compound	case	method	remark	XPS chemical shift of Ru 3d5/2 from the substrate component [eV]	initial-state Ru 3d5/2 chemical shift referenced to the substrate signal [eV]	ΔBE_final(Ru 3d5/2) vs. substrate peak [eV]
pristine RuAl(110)	surface Ru atom (bonded to 6 Al and 4 Ru, and to Cl and W of the adsorbate; 0.2 Å above the adsorbate-free surface's top heavy atom; one of 2 alike) beside reacted WOCl4 (split into Cl3OW (on Al and Ru) and Cl (on Al and Ru)), coverage 1.00 × 10¹⁴ cm⁻²	r2SCAN ΔSCF on r2SCAN+rVV10 geometries	its lab check passed, but had no case like this; other products may be lower	0.51	0.53	-0.02